Nb₃CoAl₃Ge₂ in P6̄2m, hexagonal by r2SCAN -> calculated density 6.872 g/cc, average nearest-neighbor distance 2.519 Å, lattice constant a 6.631 Å, lattice parameter c 3.578 Å, mean Ge-site bond distance (CN = 9) 2.661 Å
Na3Br2Cl in Cmcm by r2SCAN -> calculated density 2.929 g/cc, average nearest-neighbor distance 2.887 Å, lattice constant a 12.19 Å, unit-cell parameter b 7.031 Å, lattice parameter c 6.992 Å, mean Na-site bond distance (CN = 6) 2.926 Å
HfAuNiCu in Pmmm, orthorhombic by r2SCAN -> calculated density 13.66 g/cc, average nearest-neighbor distance 2.659 Å, lattice constant a 3.706 Å, unit-cell parameter b 3.815 Å, lattice parameter c 4.280 Å, mean Au-site bond distance (CN = 12) 2.785 Å
Cu2InAlSe2S2 in P1 by HSE06 -> calculated density 4.705 g/cc, average nearest-neighbor distance 2.346 Å, lattice constant a 5.587 Å, unit-cell parameter b 5.591 Å, lattice parameter c 6.794 Å, avg. distance from S to its 4 NNs 2.355 Å
Zn2Al2Se3Te2 in P-3m1 by HSE06+D3 -> calculated density 4.984 g/cc, average nearest-neighbor distance 2.496 Å, lattice constant a 3.981 Å, lattice parameter c 16.43 Å, mean Zn-site bond distance (CN = 6) 2.688 Å
GeSn2Si in Cm by r2SCAN -> calculated density 4.745 g/cc, average nearest-neighbor distance 2.557 Å, lattice constant a 10.74 Å, unit-cell parameter b 4.285 Å, lattice parameter c 10.29 Å, conventional unit-cell parameter β 90.08 °
Fe₄BiAs in Imma, orthorhombic by r2SCAN -> calculated density 8.725 g/cc, average nearest-neighbor distance 2.517 Å, lattice constant a 5.608 Å, unit-cell parameter b 5.617 Å, lattice parameter c 12.26 Å, mean Bi-site bond distance (CN = 9) 2.817 Å
In2Si2TeS5 in Cm by r2SCAN+D3(BJ) -> calculated density 4.052 g/cc, average nearest-neighbor distance 2.272 Å, lattice constant a 6.421 Å, unit-cell parameter b 10.89 Å, lattice parameter c 6.725 Å, conventional unit-cell parameter β 90.02 °
K₂H₆SiO₆ in R3̄, rhombohedral by r2SCAN -> calculated density 2.474 g/cc, average nearest-neighbor distance 1.242 Å, lattice constant a 6.311 Å, lattice parameter c 12.16 Å, mean Si-site bond distance (CN = 6) 1.805 Å
RbKAgTiOF₅ in Imm2, orthorhombic by HSE06 -> calculated density 3.916 g/cc, average nearest-neighbor distance 2.136 Å, lattice constant a 6.311 Å, unit-cell parameter b 6.348 Å, lattice parameter c 8.284 Å, mean Ag-site bond distance (CN = 6) 2.458 Å
Ca₂IrO₃ in Immm, orthorhombic by r2SCAN -> calculated density 6.808 g/cc, average nearest-neighbor distance 2.084 Å, lattice constant a 3.286 Å, unit-cell parameter b 3.811 Å, lattice parameter c 12.48 Å, mean Ca-site bond distance (CN = 7) 2.482 Å
Ru₂Pt in Immm, orthorhombic by r2SCAN -> calculated density 15.60 g/cc, average nearest-neighbor distance 2.641 Å, lattice constant a 2.708 Å, unit-cell parameter b 3.796 Å, lattice parameter c 8.231 Å, mean Ru-site bond distance (CN = 12) 2.706 Å